{"compound": "Ir_6 supported on CH3-passivated Si(111), every top-layer Si atom capped by a single CH3", "system": "lowest-energy structure found, unreacted with the surface", "method": "HSE06+D3(BJ)//r2SCAN+rVV10", "remark": "the same calculation in r2SCAN+rVV10 missed its lab check; may include a change of the surface itself; an atom lies within the surface; includes the cost of raising sunken adatoms to the surface; a larger cell may hold a lower, longer shape; rests on an intact structure that is metastable against reacting with the surface", "average adatom–adatom binding energy per atom of the cluster, isolated-adatom reference (positive = attractive) [eV]": -1.71}